First-principles data

Formula, Symmetry, Theory, Remark, Result
Cd3PCl3, Pm, r²SCAN, -, electron effective mass m* 0.26 m_e
La3Pd2, I4/mmm, r²SCAN, doubtful: it relaxed to a cell whose proportions differ from the given one's by over 8%, cell volume per atom 28 Å^3/atom